Task: estimate the transition-state theory on r2SCAN+rVV10 result for the reaction [C2H3O2]* + Hf(NEtMe)4 → NEtMe* + [C2H3O2]Hf(NEtMe)3 (Hf(NEtMe)4 = tetrakis(ethylmethylamido)hafnium) at a full inhibitor layer of acetic acid (bound by AcOH + OH* → C2H3O2* + H2O; 3.4 per nm²), less one molecule per cell, on OH-terminated amorphous SiO2 (4.1 OH nm⁻²) (in-plane cell area 1.45 nm², pressure of the gas 10 Pa) (remark: not checked against measurements; from a constrained structure, not a true saddle; one patch of a glass that a learned potential made; the slab has a lower form; with estimated vibrations).
Answer: log₁₀ of the Arrhenius prefactor for the surface reaction starting from the adsorbed state, in s⁻¹, at 250 °C 13.1 and log k (base 10, k in s⁻¹) for the surface reaction from the adsorbed state at 250 °C 6.8